Compound  Space group  Case  Functional  Calculated bandgap [eV]
SnPt₃S₈  P2/m, monoclinic  2D form, 3 layers  r2SCAN  1.52
HfPt₂  I4/mmm, tetragonal  -  r2SCAN  0.00